Formula & Space group & Functional & DOS near E$_F$ (about ±0.2 eV) [states/eV per atom] \\
\hline
ZrPSe & Immm & optB88-vdW & 0.192 \\